| Formula | Symmetry | Method | Density of states N(E) averaged over approximately E_F ± 0.2 eV [states/eV per atom] |
|---|---|---|---|
| AlCu2N2I | I-4m2 | DFT (PBEsol) | 0.259 |